DFT results

hydroxylated ($\bar{1}$11) surface of monoclinic ZrO$_{2}$, with 4.5 bridging OH groups per nm², reaction [C4H10O3P]H* + Ru(EtCp)2 → [C4H10O3P]Ru(EtCp)* + EtCpH (Ru(EtCp)2 = bis(ethylcyclopentadienyl)ruthenium) at a full inhibitor layer of butylphosphonic acid (bound by BuPO3H2 + OH* → PC4H10O3* + H2O; 4.5 per nm²), less one molecule per cell,, 1.33 nm² supercell, gas pressure 10 Pa; transition-state theory on r2SCAN+rVV10 (remark: not checked against measurements; the reference layer relaxed to a lower form; with estimated vibrations); log10 of the prefactor of desorption of the gaseous product in s⁻¹ (250 °C): 19.1; log10 of the rate constant of desorption of the gaseous product in s⁻¹ (250 °C): 8.1